Calculated properties

When Ba2SnTiO6 (Amm2) is calculated with PBEsol (remark: doubtful), the directionally averaged hole effective mass (harmonic mean) is 1.067 m0.